crystal  symmetry  system  theory  remark  core-level Zn 2p binding-energy shift (relative to Zn on Ga's site at charge -1) [eV]
zinc-blende GaAs  F-43m  Zn at the Ga position complexed with an As-on-Ga antisite defect, charge +1, atom: Zn with 4 As at 2.42 to 2.48 Å, part of the defect  PBEsol ΔSCF on r2SCAN geometries  such values missed their lab check, which had only other elements; one k-point can split like atoms by about 0.3 eV  0.52